Task: estimate the rVV10 result for a Cu dopant on a Ge site (site 2 of 2) in Ge2 S3 Sb4 Te5 (space group Cm) (1 in 6).
Answer: calculated energy gap between occupied and unoccupied states 0.000 eV

Task: estimate the HISS result for Rh substituting for Ti in rutile TiO2 (space group P42/mnm) (1 in 16).
Answer: calculated energy gap between occupied and unoccupied states 2.512 eV, total magnetization of the cell 1 μ_B and largest local magnetic moment (spin contribution) 0.675 μ_B

Q: What does GGA-PBEsol give for neutral Pb on the S site (site 3 of 3) in Pb7 S3 Se1 Te3 (space group Cm) (42-atom cell) (remark: doubtful: the moment doesn't fit the electron count, so bands are partly filled on this k-mesh)?
A: The calculated energy gap between occupied and unoccupied states is 0.000 eV.

Q: What does r²SCAN give for a Mn dopant on a Cr site in C1 Cr1 Hf1 N1 (space group Cm) (1 in 8)?
A: The calculated energy gap between occupied and unoccupied states is 0.000 eV.

Task: estimate the r2SCAN+D3(BJ) result for a Hg dopant on a Ga site (site 2 of 3) in Al1 Ga3 P2 Sb2 (space group Pmm2) (16.7% Hg).
Answer: calculated energy gap between occupied and unoccupied states 0.000 eV

Task: estimate the r2SCAN+rVV10 result for a Cl dopant on a Cr site in hexagonal CrSi₂ (1 in 9).
Answer: calculated energy gap between occupied and unoccupied states 0.000 eV

Q: What does HSE give for a neutral missing F atom in F1 Sb1 Sr1 Zn1 (space group P4/nmm) (32-atom cell) (remark: doubtful: the moment doesn't fit the electron count, so bands are partly filled on this k-mesh)?
A: The calculated energy gap between occupied and unoccupied states is 0.000 eV, the total magnetization of the cell is 0.554 μ_B and the largest local magnetic moment (spin contribution) is 0.021 μ_B.

Task: estimate the DFT-LDA result for a Lu dopant on a Hf site in Hf1 S4 Se2 Zr2 (space group P3m1) (1 in 4).
Answer: calculated energy gap between occupied and unoccupied states 0.000 eV

Task: estimate the r²SCAN result for a neutral missing Ba atom in Au1 Ba1 Sc1 Se3 (space group P2₁/m) (24-atom cell).
Answer: calculated energy gap between occupied and unoccupied states 0.000 eV

Task: estimate the HSE result for a neutral missing In atom (6-fold site) in Cs1 In3 (space group F222) (24-atom cell) (remark: doubtful: a label or description may not fit the structure that was computed).
Answer: calculated energy gap between occupied and unoccupied states 0.000 eV

Q: What does r²SCAN give for an Ag dopant on a Ta site in Ta1 Te4 (space group C2/c) (1 in 6)?
A: The calculated energy gap between occupied and unoccupied states is 0.083 eV.

Task: estimate the DFT-LDA result for a Sb dopant on a Cd site in chalcopyrite CdSiP₂ (1 in 8).
Answer: calculated energy gap between occupied and unoccupied states 0.000 eV

Q: What does HSE give for a neutral missing Sn atom (site 4 of 5) in Ge10 Si1 Sn5 (space group P3m1) (48-atom cell)?
A: The calculated energy gap between occupied and unoccupied states is 0.000 eV.

Q: What does PBEsol+D3(BJ) give for a Bi dopant on a Te site (site 5 of 6) in Cd3 Te8 Zn5 (space group Pmm2) (1 in 16)?
A: The calculated energy gap between occupied and unoccupied states is 0.000 eV.

Q: What does r²SCAN give for a Mn dopant on a Nb site in monoclinic AlNbO₄ (1 in 6)?
A: The calculated energy gap between occupied and unoccupied states is 0.885 eV.

Task: estimate the r2SCAN+D3(BJ)-ATM result for an As dopant on a Te site (site 2 of 4) in Ga7 In1 S4 Te4 (space group P3m1) (1 in 12).
Answer: calculated energy gap between occupied and unoccupied states 0.000 eV